Calculated properties

C10H9NO4 (P-1) / r2SCAN+rVV10 / elastic constant (C11) 16.9 GPa / elastic constant (C12) 11.0 GPa / elastic constant (C13) 10.5 GPa / elastic constant (C22) 46.7 GPa / elastic constant (C23) 20.3 GPa / elastic constant (C33) 23.7 GPa